Computed values

Calculations on TaCoZn (Cmcm) with r2SCAN yield an optical dielectric constant (real part, 633 nm) of 7.7 and an imaginary part of the relative permittivity at 633 nm of 29. With r2SCAN, we obtain for SmPdSi (Pnma) an unscreened free-carrier plasma energy ħω_p of 3.66 eV, a lowest of the three principal unscreened plasma energies of 3.23 eV, a lowest plasmon frequency of 15.06 eV, a solar absorptance at zero transmittance of 50 %, a visible light transmission (VLT) through a 10 nm film of 35 % and a bandwidth of hyperbolic dispersion of 0.00 eV. Calculations on Ba2Fe2Ge2N (C2/m) with r2SCAN yield a maximum integrated spin magnetization within an atomic sphere of 2.41 μ_B. Calculations on the scandium gallium vanadium oxide Sc2GaVO6 (No. 146) with r2SCAN+U yield a basal-plane hole effective mass of 19 m₀ and a mh* (∥ c) of 27 m₀. With r2SCAN, we obtain for the titanium tantalum molybdenum boride Ti3Ta2MoB4 (No. 38) (remark: metallic, and in good metals electrons carry most of the heat) a ratio of bulk to shear moduli (K/G) of 1.33, a longitudinal wave velocity of 7.22 km s⁻¹, a sound velocity vT (shear mode) of 4.42 km s⁻¹, an average sound velocity of 4.88 km s⁻¹, a T_Debye of 639 K and a lower limit of lattice thermal conductivity of 1.7 W/m·K. Calculations on C7H7Cl2NO2S (No. 2) with r2SCAN+rVV10 yield an elastic stiffness constant C24 of -0.3 GPa, an elastic stiffness constant C25 of 0.1 GPa, an elastic stiffness constant C26 of -0.1 GPa, an elastic stiffness constant C34 of 6.4 GPa, an elastic stiffness constant C35 of 1.4 GPa and an elastic stiffness constant C36 of -0.4 GPa. With HSE06, we obtain for the thallium silver gallium sulfide TlAg2GaS4 (No. 82) a theoretical minimum direct energy gap of 1.17 eV, a theoretical band gap with SOC of 1.18 eV and a theoretical spin-orbit-corrected direct band-gap energy of 1.18 eV. Calculations on phase Pi Al3Si2O7(OH)3 with r2SCAN shifted to the HSE06 gap yield an index of refraction at 589 nm along a principal axis tilted 42° from a of 1.63, an index of refraction at 589 nm along a principal axis tilted 52° from a of 1.65 and a 589 nm refractive index along an indicatrix axis inclined at 30° to b of 1.66.